formula & symmetry & case & functional & relative DMFT spectral weight of the magnetic ions at the poorer gap edge (taken as 0 for no gap or a gap set by a wide band) [%] \\
\hline
CoNi5 & F-43m & double counting: fixed, bands: r2scan, kelvin: 600 & r2SCAN+DMFT at 600 K with a fixed double counting & 0.00 \\
Sc$_{2}$Mn$_{3}$Ru & P6$_{3}$/mmc, #194 & double counting: fixed, bands: r2scan, kelvin: 600 & r2SCAN+DMFT at 600 K with a fixed double counting & 0.00 \\
FePd2Se2 & Ibam & double counting: fixed, bands: pbesol, kelvin: 600 & PBEsol+DMFT at 600 K with a fixed double counting & 0.00 \\
TiNb$_{3}$Fe$_{4}$Al$_{16}$ & P4/mmm, #123 & double counting: fixed, bands: pbesol, kelvin: 600 & PBEsol+DMFT at 600 K with a fixed double counting & 0.00 \\
Na$_{2}$Ti$_{2}$NbTe$_{5}$ & Pmm2, #25 & double counting: fixed, bands: pbesol, kelvin: 600 & PBEsol+DMFT at 600 K with a fixed double counting & 0.00 \\
Ni$_{2}$Pd$_{4}$In & Cmmm, #65 & double counting: fixed, bands: pbesol, kelvin: 600 & PBEsol+DMFT at 600 K with a fixed double counting & 0.00 \\
Ti$_{4}$AlC$_{3}$ & P6$_{3}$/mmc, #194 & - & PBEsol+DMFT at 600 K with a fixed double counting & 0.00 \\
Ni4Pd & R-3m & double counting: fixed, bands: pbesol, kelvin: 600 & PBEsol+DMFT at 600 K with a fixed double counting & 0.00 \\